DFT results

- the gas-phase dissociation SiF(OMe) → Si(OMe) + F: CCSD(T)//ωB97X-D3(BJ) (remark: not checked against measurements) dissociation energy at 0 K 6.52 eV